{"compound": "TiNbRh6Tl4", "space_group": "Cmmm", "method": "GGA-PBEsol", "near-Fermi-level density of states (DOS, window half-width ≈ 0.4 eV) [states/eV per atom]": 0.677, "Voigt–Reuss–Hill shear modulus [GPa]": 30.84, "modulus of elasticity (Hill average) [GPa]": 86.64, "νH": 0.405, "vL (polycrystal) [km/s]": 3.851, "shear sound speed (polycrystalline) [km/s]": 1.540}
{"compound": "HfTi3CN2", "space_group": "P1", "method": "r²SCAN", "near-Fermi-level density of states (DOS, window half-width ≈ 0.4 eV) [states/eV per atom]": 0.338}